Simulation summary

[r2SCAN on r2SCAN+rVV10 geometries] 2H-MoS₂ (P63/mmc) substitutionally doped with germanium to 7.7×10²⁰ cm⁻³ (2.08% of the sulfur sites), bulk layered crystal, periodic array of neutral dopants, at the undoped r2SCAN+rVV10 lattice, no spin-orbit coupling (remark: not checked against measurements): separation of the K conduction valley above the conduction band edge in the pristine host = 0.065 eV, doping-induced change in the K conduction-valley energy relative to the CBM = 0.036 eV